DFT results

We ran optB88-vdW on rev-vdW-DF2 geometries on an ordered monolayer of the silanetriol C12H12O3Si (O-H* + R-Si(OH)3 → O-Si(OH)2R* + H2O, R = biphenyl-4-yl) on β-Si3N4(0001) surface bearing 6.0 OH and 6.0 NH per square nanometer (4 molecules/nm², 2 per cell) (remark: this kind of calculation missed its lab check; such changes were mostly too negative; the silanes aren't cross-linked) and found that its work function shift relative to the uncoated surface, from the vacuum potential step in the absence of band bending is -2.33 eV. We ran PBEsol on B-substituted wurtzite GaN (6.25% cation-site substitution) (stress-free, Ga45B3N48 SQS supercell, one configuration) (remark: not checked against measurements) and found that its unit-cell edge length a is 3.142 Å and its lattice constant c is 5.124 Å. We ran CCSD(T)//PBE0-D3(BJ) on the gas-phase reaction Ru(C6H6)(cod) → Ru(cod) + C6H6 (cod: 1,5-cyclooctadiene) (remark: not checked against measurements) and found that its bond-breaking enthalpy at 298 K is 273.5 kJ mol⁻¹. We ran r²SCAN ΔSCF on r²SCAN+rVV10 geometries on an O atom (bonded to H and C, and to Cu of the surface) of intact adsorbed EtOH on clean Cu(111) (at a coverage of 1.14/nm²) (remark: not checked against measurements) and found that its core-level O 1s binding-energy shift (relative to O bonded to H and C in gaseous EtOH, after adding the adsorbate-free surface's work function) is -0.83 eV, its initial-state part of the O 1s shift (relative to O bonded to H and C in gaseous EtOH, after adding the adsorbate-free surface's work function) is 2.16 eV and its final-state (screening) part of the O 1s shift (relative to O bonded to H and C in gaseous EtOH, after adding the adsorbate-free surface's work function) is -2.99 eV. When the second transition state in the aqueous cleavage of the B-O bond of B(OH)2-OSi(OH)3 (a cluster model of borosilicate glass) by HF with acetic acid (3 further explicit waters, etchant at 1 mol/L, its parts already together, associative path; at this point: H transfer) is calculated with B3LYP-D4/C-PCM, the B–O distance to the leaving group is 1.444 Å and the imaginary-mode frequency ν_i (magnitude) is 641 cm^-1. We ran rev-vdW-DF2 on the band of the antisymmetric deformation of CH3 bonded to Si (4 modes per cell) at the reacting site after the step O-H* + O-SiMe2(NMe2)* → (O)2SiMe2* + HNMe2 (earlier: SiMe2(NMe2)2 binds at O-H and loses NMe2 as HNMe2) on amorphous SiO2 with 4.1 OH per nm² (1.5 nm² cell) (remark: such values missed their lab check in r2SCAN+rVV10; one small patch, and a learned potential made the glass; the product may have lower forms) and found that its ω_harm (intensity-weighted mean) is 1405 cm^-1. We ran r²SCAN-D4//ωB97X-D3(BJ) on dissociative electron capture by gaseous AlCl2(OSiH3) to give AlCl(OSiH3) + Cl⁻ (remark: not checked against measurements) and found that its 0 K thermochemical threshold energy is 1.35 eV. We ran LC-ωPBE-D3(BJ)/SMD//B3LYP-D4 on Ge–Si bond cleavage in Ge(OH)2F-SiH3 (a cluster model of SiGe) by OH⁻ in aqueous solution (associative attack at 1 molar etchant, with 3 more water molecules included explicitly) (remark: this method missed its lab check) and found that its G_rel of the reactant complex (RC) at 25 °C, with the infinitely separated reactants set to zero is 4.9 kJ mol⁻¹, its Gibbs free energy difference ΔG at 25 °C of transition state 1 (Ge-O formation accompanied by H transfer) with respect to the sum of the isolated reactants is 22.7 kJ mol⁻¹, its free energy of the adduct intermediate relative to the isolated reactants at 25 °C is -20.7 kJ mol⁻¹, its free-energy change from the separated reactants to the second transition state (Ge–Si bond scission accompanied by hydrogen transfer) at 25 °C is 103.6 kJ mol⁻¹ and its G(product complex) − G(separated reactants) at 25 °C is -50.7 kJ mol⁻¹. When an O atom (bonded to 2 In and 1 Ga; 2.76 Å from the defect) at interstitial H (charge +1; as a hydroxyl; nearest metals Zn at 2.5 Å, In at 2.5 Å, Zn at 2.7 Å, In at 2.8 Å and Ga at 3.5 Å) in amorphous phase of In-Ga-Zn-O with 3:1:2 cation stoichiometry is calculated with HSE06 on r²SCAN geometries (remark: such values missed their lab check; a learned potential made the glass; includes a lasting rearrangement of the glass), the C_Q (e²qQ/h) of ¹⁷O is 5.26 MHz. We ran a collision-limit estimate on ωB97M-V//PBE0-D3(BJ) on the gas-phase reaction TiFCl3 → TiFCl2 + Cl (remark: not checked against measurements) and found that its log10 k_∞ (s⁻¹), upper bound, 200 °C is -22.0, its log10 k_∞ (s⁻¹), upper bound, 300 °C is -15.2 and its log10 k_∞ (s⁻¹), upper bound, 400 °C is -10.4. We ran rev-vdW-DF2 on the elementary step MoO2Cl2* + * → MoOCl2* + O* on Mo(111) (remark: it probably has a faster way to split) and found that its molybdenum-oxygen distance in the activated complex (bond being broken) is 2.74 Å, its modulus of the imaginary harmonic frequency of the transition structure on a rigid slab is 155 cm^-1, its net atomic Bader charges summed over the adsorbate in the transition state is -2.32 e and its change in forward activation energy on including zero-point energy is -0.03 eV. When an O atom (neighbours Zn at 1.82 Å (which has 3 O), Ga at 1.84 Å (4 O), Zn at 1.94 Å (4 O); 2.92 Å from the defect) at an O vacancy holding one H (charge -1; as H on metal; the missing O was bonded to 1 Ga and 2 Zn; nearest metals Ga at 1.8 Å, Zn at 2.3 Å, Zn at 2.7 Å, In at 3.1 Å and Ga at 3.8 Å) in amorphous InGaZnO4 with a low mass density of 4.75 g cm⁻³ is calculated with LAK ΔSCF on r²SCAN geometries (remark: not checked against measurements; a learned potential made the glass; metals trap two of the electrons, and in HSE06 such forms are almost never as stable as charge +1; without the cell's charged background, about 0.2 eV higher per unit of positive charge), the O 1s BE shift vs. mean O BE of the defect-free film is -0.12 eV. When the aqueous cleavage of the Si-Si bond of SiH2(OH)-SiH2F (a cluster model of silicon) by OH⁻ (3 further explicit waters, etchant at 1 mol/L, associative path) is calculated with ωB97M-V/C-PCM//B3LYP-D4 (remark: this method missed its lab check), the G(product complex) − G(separated reactants) at 25 °C is -105.4 kJ mol⁻¹. We ran r²SCAN+rVV10 on one Al atom on free-standing monolayer 1H-WSe2 with two neighbouring empty Se columns (remark: this method missed its lab check) and found that its binding energy at the global-minimum site with respect to the free atom, positive if bound is 3.28 eV, its saddle-point energy for permeation relative to the free atom is -2.62 eV, its energy at the most stable site relative to bulk Al is 0.45 eV, its energy at the through-sheet saddle point with respect to bulk aluminum is 1.12 eV, its lowest-energy-site energy with respect to an adatom on the pristine monolayer is -2.33 eV and its energy at the top of the pass-through path measured from the adatom state on the pristine monolayer is -1.66 eV. We ran PBEsol ΔSCF on HSE06 geometries on an O atom (bonded to 1 Si at 1.63 Å and 2 Hf at 2.20 to 2.26 Å; 2.9 Å from the defect's centre; 0.4 Å into the amorphous SiO2 from the SiO2/HfO2 interface nearest the channel's lower face) at interstitial O (charge -2; 0.8 Å into the amorphous HfO2 from the SiO2/HfO2 interface nearest the channel's lower face) in a stack of HfO2/SiO2 gate stack on Si(110) (remark: atoms' shifts narrowly missed their lab check; one small model of the interface; includes a wider rearrangement of the stack) and found that its O 1s core-level shift relative to the mean binding energy inside the defect-free amorphous SiO2 on the channel's upper face is -1.15 eV, its initial-state part of the O 1s shift (relative to the mean line inside the amorphous SiO2 on the channel's upper face without the defect) is -0.60 eV and its final-state (screening) part of the O 1s shift (relative to the mean line inside the amorphous SiO2 on the channel's upper face without the defect) is -0.55 eV. We ran LAK on r²SCAN geometries on an O atom (bonded to 3 In and 1 Ga; 2.54 Å from the defect) at an O vacancy holding one H (charge +1; as H on metal; the missing O was bonded to 3 In and 1 Ga; nearest metals Ga at 2.0 Å, In at 2.3 Å, In at 2.4 Å, In at 2.5 Å and In at 2.9 Å) in amorphous In-Ga-Zn oxide (In:Ga:Zn = 3:1:1) (remark: such values missed their lab check; a learned potential made the glass) and found that its C_Q (e²qQ/h) of ¹⁷O is -1.55 MHz. We ran transition-state theory on optB88-vdW//r²SCAN+rVV10 on HfCl4 adsorbed on a full inhibitor layer of butylamine (bound by BuNH2 → C4H10N* + ½ H2; 6.1 per nm²) on clean W(110) (1.48 nm² supercell) (remark: not checked against measurements; with estimated vibrations) and found that its base-10 logarithm of the rate constant for desorption of the intact molecule in s⁻¹ at 150 °C is 12.4. When tetragonal (P42/nmc) ZrO2 with Y on 12.5% of the cation sites and Nb on 12.5% of the cation sites (stress-free, one quasi-random Zr24Y4Nb4O64 cell) is calculated with r²SCAN+rVV10, the average transverse effective charge Z*_T of Y is 4.06 e, the average transverse effective charge Z*_T of Zr is 5.47 e, the average transverse effective charge Z*_T of Nb is 5.97 e and the average transverse effective charge Z*_T of O is -2.68 e. When CHCCHC* → 2 CHC* on Ru(0001) is calculated with RPBE//rev-vdW-DF2, the activation barrier relative to the adsorbed reactant is 1.30 eV. When an isolated pair of neutral Cl and Ag atoms (lowest electronic state found, spin-unrestricted) is calculated with scalar-relativistic PBE0 (remark: unlike r2SCAN's), the number of spin-up minus spin-down electrons with the atoms 0.4 Å apart is 0.00. We ran PBEsol on a single Al adatom on the Al-terminated (001) surface of D0_22-Al3Hf (surface atoms repositioned to the most stable arrangement identified in the cell of the ideal termination) (remark: not checked against measurements) and found that its effective energy of formation at 300 °C with respect to the bulk stoichiometric crystal is 0.35 eV. When Pca21-phase HfO2 doped with 6.25% La and 3.12% Ce (cation-site basis) and containing 1.56% compensating O vacancies (O-site basis) (stress-free, one SQS (Hf29La2CeO63), homogeneous switching, polar layers become spacers and spacers become polar) is calculated with r²SCAN+rVV10 (remark: not checked against measurements), the energy of the switched state relative to the initial state, with the dopant sites unchanged is 19.3 meV per formula unit and the spontaneous polarisation along c, taken as half the switched charge is 45.4 μC/cm2. We ran r²SCAN + T-matrix and Boltzmann transport on interstitial As in BN (space group F-43m) (charge +3, no free-carrier scattering) (remark: this method missed its lab check on dopants that give free carriers; the defect's scattering is probably a little low; rough, as it's largely extrapolated to long waves) and found that its phonon heat conductivity for 1 × 10²¹ defects per cubic centimeter at 300 K is 65.2 W/(m K). When the reaction Si-H* + RuO4 → Si-(RuO4·H)* on Si(100)-(2×1), with one H on each dimer atom (1.18 nm² cell, gas at 10 Pa) is calculated with transition-state theory on r²SCAN+rVV10 (remark: this method missed its lab check on sticking probabilities; a lower path may exist; a lower, reacted state exists; an electron probably moves on adsorption; with estimated vibrations), the log10 of the forward prefactor in s⁻¹ at 250 °C, with the adsorbed state as the initial state is 11.6 and the common logarithm of the forward reaction rate coefficient (per second, from the adsorbed state) at 250 °C is 9.7. We ran RPBE//rev-vdW-DF2 on CCHCHCHC adsorbed on Ni/Si-terminated NiSi(010) (axes b < a < c) (remark: the same calculation in rev-vdW-DF2 missed its lab check; the surface itself rearranges) and found that its reaction energy of formation from gaseous CH4 and gaseous H2 is 7.47 eV. We ran ωB97M-V//ωB97X-D3(BJ) on gaseous MgCl(NCO) (name: chloro(isocyanato)magnesium) and found that its contribution of nitrogen 2p atomic orbitals to the molecular orbital that loses an electron on vertical ionization is 59 %, its contribution of oxygen 2p atomic orbitals to the molecular orbital that loses an electron on vertical ionization is 37 % and its rms radius of the hole orbital for vertical ionization is 1.5 Å. We ran r2SCAN on Li-Ga co-doped wurtzite ZnO with 4.17% Li and 4.17% Ga on the cation sites (stress-free, Zn44Li2Ga2O48 SQS supercell, one configuration) (remark: not checked against measurements) and found that its electromechanical coupling factor kt² is 8.0 %. When gaseous HfMe2 (name: dimethylhafnium) is calculated with CCSD(T)//ωB97X-D3(BJ) (remark: not checked against measurements; spin-contaminated), the vertical detachment energy of the anion is 0.50 eV. When a Si atom (in C3H9Si; bonded to 3 C, and to O of the surface) of the adsorbed product of the step SiMe3(NMe2) → SiMe3* + NMe2* on clean wurtzite ZnO(10-10) (at a coverage of 0.75/nm²) is calculated with PBEsol ΔSCF on r²SCAN+rVV10 geometries (remark: its lab check passed, but had no case like this; the product may have lower forms), the Si 2p3/2 core-level binding energy (CLBE, from the surface's pre-adsorption vacuum level, aligned to one measured peak) is 106.23 eV. When NiAl (space group Pm-3m) (under a constant hydrostatic pressure of 8 GPa, in shear on (110) along [001], other stresses relaxed, stress and strain counted from the hydrostatic state) is calculated with r2SCAN (remark: past the first instability in r2SCAN), the min. Ni-Al distance at max. stress (neighbors defined at zero strain) is 2.31 Å, the max. Ni-Al interatomic distance at max. stress (zero-strain neighbor list) is 2.83 Å, the smallest nickel–nickel separation at maximum stress between atoms that were neighbours at zero strain is 2.69 Å, the max. Ni-Ni interatomic distance at max. stress (zero-strain neighbor list) is 2.98 Å, the smallest aluminum–aluminum separation at maximum stress between atoms that were neighbours at zero strain is 2.69 Å and the max. Al-Al interatomic distance at max. stress (zero-strain neighbor list) is 2.98 Å. When a single Mo adatom on Ta(110) with Cr in a quarter of its top layer is calculated with transition-state theory on PBEsol (remark: not checked against measurements; the added element's arrangement is assumed), the single-path hopping rate in the most favorable direction at 25 °C is 3.8e-17 s⁻¹, the single-path hopping rate in the most favorable direction at 100 °C is 2.3e-11 s⁻¹, the single-path hopping rate in the most favorable direction at 250 °C is 9.1e-05 s⁻¹ and the single-path hopping rate in the most favorable direction at 400 °C is 0.42 s⁻¹. We ran HSE06 on r²SCAN geometries on an O atom (bonded to 4 Zn at 1.94 to 1.97 Å) in amorphous phase of In-Ga-Zn-O with 2:1:3 cation stoichiometry (defect-free quenched configuration #1) (remark: such values missed their lab check; a learned potential made the glass) and found that its C_Q (e²qQ/h) of ¹⁷O is -1.71 MHz.